Within r²SCAN, Bi<sub>6</sub>O<sub>8</sub>S in #148 is found to have a magnetization M of 0.0 μB/atom.
RbNi<sub>4</sub>As<sub>3</sub> in #123 was studied in r2SCAN+rVV10, where its magnetization M equals 0.0 μB/atom.
Within r2SCAN+rVV10, ordered ZnSnSb<sub>1.5</sub>P<sub>0.5</sub> in #5 is found to have a magnetization M of 0.0 μB/atom.
Within r2SCAN+U, NbVO4 in P21/c is found to have a magnetization M of 0.0 μB/atom.
Within r2SCANh, NaErTi<sub>2</sub>O<sub>6</sub> in #31 (remark: 4f moments left out) is found to have a magnetization M of 0.0 μB/atom.
PtTeBr<sub>2</sub> in #2 was studied in r2SCAN+rVV10, where its magnetization M equals 0.0 μB/atom.
Lu<sub>2</sub>SeS<sub>2</sub> in #71 was studied in HSE06+D3, where its magnetization M equals 0.0 μB/atom.
Y2TiN3 in Immm was studied in r²SCAN, where its magnetization M equals 0.0 μB/atom.
barium divanadate in #2 was studied in r²SCAN, where its magnetization M equals 0.0 μB/atom.
Within r²SCAN, La<sub>8</sub>Sn<sub>5</sub>Te in #82 (remark: the magnetic order is undecided) is found to have a magnetization M of 0.1 μB/atom.
Within r2SCAN+rVV10, nitrosyl fluoride in #19 is found to have a magnetization M of 0.0 μB/atom.
AgTaWO<sub>6</sub> in #146 was studied in HSE, where its magnetization M equals 0.0 μB/atom.
Au<sub>5</sub>ZnGa in #63 was studied in r²SCAN, where its magnetization M equals 0.0 μB/atom.
Within r²SCAN, HoY<sub>3</sub>N<sub>4</sub> in #221 (remark: 4f moments left out) is found to have a magnetization M of 0.0 μB/atom.
calcium tellurite in #4 was studied in r²SCAN, where its magnetization M equals 0.0 μB/atom.
Within r²SCAN, La<sub>2</sub>In<sub>3</sub>Sn<sub>3</sub> in #47 is found to have a magnetization M of 0.0 μB/atom.